We ran r²SCAN on InBr (space group Cmcm) (on the r2SCAN+rVV10 structure) and found that its ion-clamped dielectric constant is 7.46. Measurements on it find an electronic permittivity of 6.5.